Calculated properties

| crystal | symmetry | theory | result |
|---|---|---|---|
| trigonal Li3CmAs2 | P-3m1, No. 164 | r²SCAN | arsenic 4p band centre (filled states only, Fermi level at zero) -2.61 eV |
| monoclinic Y6Bi3SbSe2 | C2/m, No. 12 | r2SCAN+rVV10 | antimony 5s band centre (filled states only, Fermi level at zero) -10.05 eV; 5p orbital population per Sb atom (occupied states) 3.9; antimony 5p band centre (filled states only, Fermi level at zero) -3.13 eV; 4p orbital population per Se atom (occupied states) 4.7; selenium 4p band centre (filled states only, Fermi level at zero) -4.96 eV |
| tetragonal molybdenum aluminum antimonide MoAlSb | I4mm, No. 107 | r²SCAN | antimony 5p band centre (filled states only, Fermi level at zero) -4.69 eV |
| Y4SiAs2S | P2/m | r²SCAN | arsenic 4p band centre (filled states only, Fermi level at zero) -2.48 eV; 3p orbital population per S atom (occupied states) 4.8; sulfur 3p band centre (filled states only, Fermi level at zero) -4.39 eV |